{"formula": "theta-alumina (100) surface", "case": "film thickness 17.4 Å", "xc": "PBE", "γ_surf [J m⁻²]": 0.6, "experiment": "Al2O3 (phase not stated): mean surface energy = 0.905 J/m² (face)"}
{"formula": "NiCoSi2 (110) surface", "sg": "Pmm2, No. 25", "case": "film thickness 8.6 Å", "xc": "PBEsol", "γ_surf [J m⁻²]": 1.5}
{"formula": "MnYAs2 (100) surface", "sg": "P4/nmm, No. 129", "case": "film thickness 7.7 Å", "xc": "PBEsol", "remark": "doubtful: it includes the strain energy of another functional's geometry", "γ_surf [J m⁻²]": 1.4}
{"formula": "ScAlN2", "sg": "P3m1", "case": "(11-20) surface, 10.0 Å film", "xc": "PBE", "γ_surf [J m⁻²]": 1.4}